DFT results

formula  system  functional  remark  result
OH-terminated amorphous SiO2 (4.1 OH nm⁻²)  tris(dimethylamino)(methyl)silane adsorbed, surface cell area 1.45 nm², p = 10 Pa  transition-state theory on rev-vdW-DF2//r2SCAN+rVV10  not checked against measurements; one patch of a glass that a learned potential made; the slab has a lower form  log10 of the fractional coverage of physisorbed or chemisorbed intact molecules in equilibrium with the gas at 250 °C, not counting reactions -5.7
bare Mo(110)  (dimethylamino)dimethyl(3,3,3-trifluoropropyl)silane adsorbed, 1.12 nm² cell, gas at 10 Pa  transition-state theory on r2SCAN+rVV10  -  log10 of the fractional coverage of physisorbed or chemisorbed intact molecules in equilibrium with the gas at 250 °C, not counting reactions -1.7
bare W(110)  tetrakis(dimethylamido)zirconium adsorbed on a full inhibitor layer of aniline (bound by aniline → C6H6N* + ½ H2; 2.0 per nm²), less one molecule per cell,, 1.48 nm² cell, gas at 10 Pa  transition-state theory on rev-vdW-DF2//r2SCAN+rVV10  not checked against measurements; with estimated vibrations  log10 of the fractional coverage of physisorbed or chemisorbed intact molecules in equilibrium with the gas at 250 °C, not counting reactions 0.0
NH2/NH-terminated amorphous Si3N4 (4.3 NH2/nm², 4.3 NH/nm²)  MoCl5 adsorbed on a full inhibitor layer of hexafluoroacetylacetone (enol) (bound by Hhfac + NH2* → C5HO2F6* + NH3; 1.7 per nm²), less one molecule per cell,, surface cell area 1.16 nm², p = 10 Pa  transition-state theory on rev-vdW-DF2//r2SCAN+rVV10  not checked against measurements; one patch of a glass that a learned potential made; the slab has a lower form; with estimated vibrations  log10 of the fractional coverage of physisorbed or chemisorbed intact molecules in equilibrium with the gas at 400 °C, not counting reactions -5.8
OH-terminated amorphous HfO2 (6.7 OH nm⁻²)  tetrakis(tert-butoxo)hafnium adsorbed on a full inhibitor layer of acetylacetone (enol) (bound by Hacac + OH* → C5H7O2* + H2O; 3.3 per nm²), surface cell area 1.19 nm², p = 10 Pa  transition-state theory on rev-vdW-DF2//r2SCAN+rVV10  not checked against measurements; crowded by its periodic images; one patch of a glass that a learned potential made; with estimated vibrations  log10 of the fractional coverage of physisorbed or chemisorbed intact molecules in equilibrium with the gas at 250 °C, not counting reactions -9.3
clean TiN(100)  H2 adsorbed on a full inhibitor layer of pyridine (bound by pyridine → C5H4N* + ½ H2; 4.5 per nm²), surface cell area 1.78 nm², p = 10 Pa  transition-state theory on rev-vdW-DF2//r2SCAN+rVV10  r2SCAN+rVV10 missed its lab check on layers' densities and losses  log10 of the fractional coverage of physisorbed or chemisorbed intact molecules in equilibrium with the gas at 250 °C, not counting reactions -9.4
bare Ru(0001)  MoO2Cl2 adsorbed on a full inhibitor layer of butanethiol (bound by BuSH → C4H9S* + ½ H2; 5.7 per nm²), 1.57 nm² cell, gas at 10 Pa  transition-state theory on r2SCAN+rVV10  not checked against measurements; it binds more strongly between the inhibitors; rates may be too high at low temperature; with estimated vibrations  log10 of the fractional coverage of physisorbed or chemisorbed intact molecules in equilibrium with the gas at 400 °C, not counting reactions -8.6
hydroxylated (-111) surface of monoclinic ZrO2, with 4.5 bridging OH groups per nm²  H2 adsorbed on a full inhibitor layer of acetic acid (bound by AcOH + OH* → C2H3O2* + H2O; 4.5 per nm²), surface cell area 1.33 nm², p = 10 Pa  transition-state theory on ωB97M-V//r2SCAN+rVV10  r2SCAN+rVV10 missed its lab check on layers' densities and losses  log10 of the fractional coverage of physisorbed or chemisorbed intact molecules in equilibrium with the gas at 250 °C, not counting reactions -7.3